Task: estimate the r²SCAN result for the (010) surface of GdAlO3 perovskite (Pnma).
Answer: γ_surf 1.7 J m⁻²

Task: estimate the r²SCAN result for Cu2Mg3(1 0 0) surface (P42/mnm).
Answer: γ_surf 1.2 J m⁻²

Q: What does GGA-PBEsol give for BeCo3U2(10-11) surface (P63/mmc) (without spin polarization)?
A: The γ_surf is 2.7 J m⁻².

Task: estimate the r2SCAN+rVV10 result for KB2C4N(0 0 1) surface (P1).
Answer: γ_surf 0.4 J m⁻²

Task: estimate the r²SCAN result for the (100) surface of ZnRh2O4 (Fd-3m) (remark: may be polar).
Answer: γ_surf 1.9 J m⁻²

Q: What does r2SCAN+rVV10 give for a (1 1 0)-oriented surface of trivanadium pentoxide (V3O5) (Cmcm)?
A: The γ_surf is 1.1 J m⁻².

Task: estimate the r²SCAN result for the (011) surface of Li6TaSb17O48 (P1) (remark: may be polar).
Answer: γ_surf 1.7 J m⁻²

Task: estimate the r²SCAN result for Al2ZnSiN4(1 0 1) surface (I-42m).
Answer: γ_surf 3.0 J m⁻²

Task: estimate the r2SCAN+rVV10 result for In3ZnPd2Rh2(2 1 1) surface (Pn-3m).
Answer: γ_surf 1.5 J m⁻²

Q: What does r2SCAN+rVV10 give for the (102) surface of Ba2CdTe3 (Pnma)?
A: The γ_surf is 0.6 J m⁻².

Q: What does r2SCAN+rVV10 give for the (010) surface of Ir4Si3As2Te3 (P-1) (remark: may be polar)?
A: The γ_surf is 1.7 J m⁻².

Q: What does r²SCAN give for the (01-18) surface of KGd2H2S2 (R-3m)?
A: The γ_surf is 0.6 J m⁻².

Q: What does r²SCAN give for VP2O7(1 1 0) surface (P-1)?
A: The γ_surf is 0.8 J m⁻².

Task: estimate the r²SCAN result for PbGe51(1 0 -1) surface (P1).
Answer: γ_surf 1.0 J m⁻²

Q: What does r²SCAN give for the (110) surface of TiSeS (Imma)?
A: The γ_surf is 0.4 J m⁻².

Task: estimate the r²SCAN result for Al2Ag(2 1 1) surface (Fm-3m).
Answer: γ_surf 1.1 J m⁻²

Q: What does r²SCAN give for Ga3Pt4Co5(1 0 0) surface (C2/m)?
A: The γ_surf is 1.2 J m⁻².

Task: estimate the r2SCAN+rVV10 result for a (0001)-oriented surface of indium selenide bromide (InSeBr) (R3m).
Answer: γ_surf 0.1 J m⁻²

Task: estimate the r²SCAN result for the (11-22) surface of AlW3N6 (P63/mcm).
Answer: γ_surf 1.1 J m⁻²

Q: What does r²SCAN give for a (1 0 -2)-oriented surface of copper niobate (CuNb2O6) (C2/c)?
A: The γ_surf is 0.6 J m⁻².

Task: estimate the r²SCAN result for Rh2W3SiC(3 1 1) surface (Fd-3m).
Answer: γ_surf 2.6 J m⁻²

Task: estimate the r2SCAN+rVV10 result for WSn2Cs2N4(01-12) surface (R-3) (remark: perhaps lowered by a distortion).
Answer: γ_surf 0.2 J m⁻²

Task: estimate the r²SCAN result for GaCdPtMg(01-12) surface (P-3m1).
Answer: γ_surf 1.1 J m⁻²

Task: estimate the r²SCAN result for NiCd21Se22(0 0 1) surface (P-1) (without spin polarization).
Answer: γ_surf 0.4 J m⁻²